[HSE06 + one-dimensional multiphonon theory] diamond-cubic germanium [Fd-3m], vacancy (Va_{Ge}), total spin moment of 2 μB in the -2 charge state and 1 μB in the -3 charge state (remark: the spin is unsure; from an extrapolated curve; other routes probably dominate; such values missed their lab check badly, and real capture can be far faster): σn(T = 300 K) for direct multiphonon capture of an electron at a defect of charge -2 = 4.2e-17 cm², σn(T = 150 K) for direct multiphonon capture of an electron at a defect of charge -2 = 7e-18 cm², σn(T = 450 K) for direct multiphonon capture of an electron at a defect of charge -2 = 7.8e-17 cm², electron capture coefficient Cn at room temperature by direct multiphonon capture, initial charge state -2 = 1.1e-09 cm³/s, Ea of the electron capture cross section around 300 K, defect initially in charge state -2 = 0.05 eV
[LAK on r2SCAN geometries] non-crystalline Ga₂O₃, O atom (neighbours Ga at 1.86 Å (which has 4 O), Ga at 1.93 Å (5 O), Ga at 2.02 Å (5 O); 2.68 Å from the defect) at an O vacancy holding one H (charge 0; as H on metal; the missing O was bonded to 3 Ga; nearest metals Ga at 1.4 Å, Ga at 1.8 Å, Ga at 2.6 Å, Ga at 3.4 Å and Ga at 3.5 Å) (remark: not checked against measurements; a learned potential made the glass; this form is never the stable one in HSE06): ¹⁷O isotropic hfcc = -94.0 MHz, ¹⁷O hyperfine principal value (smallest in magnitude) = -70.0 MHz, ¹⁷O hyperfine principal value (intermediate in magnitude) = -72.0 MHz, ¹⁷O hyperfine principal value (largest in magnitude) = -139 MHz
[transition-state theory on r2SCAN+rVV10] amorphous HfO₂ film surface with an areal OH density of 6.7/nm², reaction [C5H13O2Si]* + Hf(NEtMe)4 → NEtMe* + [C5H13O2Si]Hf(NEtMe)3* (Hf(NEtMe)4 = tetrakis(ethylmethylamido)hafnium) at a full inhibitor layer of trimethoxy(propyl)silane (bound by Si(nPr)(OMe)3 + H* → SiC5H13O2* + CH4O; 2.5 per nm²), 1.19 nm² supercell, gas pressure 10 Pa (remark: not checked against measurements; from a constrained structure, not a true saddle; one patch of a glass that a learned potential made; the final products' energy is unknown; with estimated vibrations): log10 of the net rate per site in s⁻¹ at 150 °C, ignoring competing reactions = -27.6, log10 of the net rate per site in s⁻¹ at 250 °C, ignoring competing reactions = -23.7, log10 of the net rate per site in s⁻¹ at 350 °C, ignoring competing reactions = -21.1
[rev-vdW-DF2//r2SCAN+rVV10] bare W(110), HfCl4 adsorbed on a full inhibitor layer of benzenethiol (bound by PhSH → C6H5* + S* + ½ H2; 2.0 per nm²), 1.48 nm² cell (remark: not checked against measurements): adsorption energy of the intact molecule, negative when bound = -1.11 eV
[r2SCAN] delta-AuSn [P63/mmc], r2SCAN structure: ⟨vF⟩ = 12.6 ×10⁵ m/s
[r2SCAN+rVV10] Al-substituted Pbca Hf₀.₅Zr₀.₅O₂ (antipolar orthorhombic), Al/(all cations) = 6.25%, compensating O vacancy site fraction = 1.56%, epitaxially strained to the (001) plane of the polar phase at -3% biaxial strain, in its own lowest-energy orientation, single Hf₁₅Zr₁₅Al₂O₆₃ SQS (remark: not checked against measurements): shortest pseudocubic lattice parameter = 4.868 Å, middle pseudocubic lattice parameter = 5.083 Å, longest pseudocubic lattice constant = 5.258 Å
[ωB97M(2)//PBE0-D3(BJ)] gas-phase reaction ZnMe(NiPr2) → ZnMe + NiPr2 (remark: not checked against measurements): BDE_298 = 313.9 kJ mol⁻¹
[HISS] β-Si3N4 [P63/m], vacancy of Si, net spin 1 μB at charge -1 and 0 μB at charge -2: generalised configuration coordinate offset ΔQ between the -1 and -2 charge states = 1.42 amu^½ Å, peak atomic displacement for the -1/-2 charge-state pair = 0.23 Å
[rev-vdW-DF2] bilayer of WSSe (S-W-Se from the bottom) on MoSSe (Se-Mo-S from the bottom) in AbA AcA stacking, stacking listed bottom to top, anions in uppercase, layers strained to a common in-plane lattice constant (remark: not checked against measurements; sensitive to the choice of valence shells): ΔE relative to AbA BaB stacking = 71.12 meV per unit cell, vertical distance between the nearest atomic planes of adjacent layers = 3.595 Å
[r2SCAN] B-doped zinc-blende Al₀.₇₅Sc₀.₂₅N (4.17% of cations replaced), 0 GPa, Al₃₄Sc₁₂B₂N₄₈ quasirandom supercell, single configuration (remark: not checked against measurements): relative energy (wurtzite phase = 0) = 91.2 meV per formula unit
[binary-encounter-Bethe (BEB) theory on Hartree-Fock orbitals with an ωB97M-V threshold] gaseous TiCl3(OCH2CF3), name: trichloro(2,2,2-trifluoroethoxo)titanium (remark: not checked against measurements; Hartree-Fock's electronic state may differ from DFT's): total electron-impact ionization cross section at 12 eV = 0.0556 Å², total electron-impact ionization cross section at 15 eV = 1.04 Å², total electron-impact ionization cross section at 20 eV = 4.55 Å², total electron-impact ionization cross section at 30 eV = 10.4 Å², total electron-impact ionization cross section at 50 eV = 16.2 Å², total electron-impact ionization cross section at 70 eV = 18.1 Å²
[ωB97X-D3(BJ)] the gas-phase silylation CuCl + Si2Cl6 → Cu(SiCl3) + SiCl4: distance between the Cu and Cl atoms of the reacting bond in the first reactant = 2.08 Å, MBO(Cu–Cl) for the reacting bond in the first reactant = 0.94, Cu Hirshfeld charge (first reactant) = 0.42 e, second-reactant Si-Si bond length for the bond that reacts = 2.31 Å, MBO of the reacting Si–Si bond in reactant 2 = 0.90, reaction-site Si charge in the second reactant from Hirshfeld population analysis = 0.24 e
[HSE06 on r2SCAN geometries] non-crystalline InGaZnO₄, Zn atom (bonded to 4 O; 3.59 Å from the defect) at interstitial H (charge -1; as a hydroxyl; nearest metals Zn at 2.2 Å, Zn at 2.3 Å, Ga at 2.4 Å, In at 2.7 Å and In at 3.0 Å) (remark: such values missed their lab check; a learned potential made the glass; it may ionize in a larger cell; metals trap two of the electrons, and in HSE06 such forms are almost never as stable as charge +1; includes a lasting rearrangement of the glass): QCC C_Q for Zn-67 = -27.3 MHz
[rev-vdW-DF2 on r2SCAN+rVV10 geometries] a-BN with sp² hybridization, one NH3 molecule (remark: not checked against measurements; the glass is a bond-switching model; for the intact gas, which may also react with the glass; in some cells a lower path may be missing, or the barrier is only a lower bound for its path, or one of the path's saddles is unconfirmed, so the barrier may be too low, or counted from a lower form of the glass): median migration energy Em of 5 model cells (deepest site to the peak of the lowest-barrier path across the glass) = 4.26 eV
[PBE0-D3(BJ)//ωB97X-D3(BJ)] gas-phase ion-pair formation e⁻ + TeCl(OMe) → TeCl⁻ + OCH3⁺ (rearranged) + e⁻ (remark: not checked against measurements): thermochemical onset at 0 K = 7.17 eV
[ωB97M-V/C-PCM//B3LYP-D4] aqueous-phase scission of the silicon–germanium bond in SiH₂F-GeH₃ (a molecular model for SiGe) by the HF₂⁻ ion, with 3 extra explicit water molecules and 1 M etchant, via an associative route (remark: this method missed its lab check; ωB97M-V's barriers for Ge and SiGe are far above those from measured etch rates): free energy of activation ΔG_act (25 °C, max. rise from reactants or any prior minimum) = 43.3 kJ mol⁻¹, log10 of the reaction rate per bond in 1/s from the Eyring equation at 25 °C with 1 M etchant = 5.2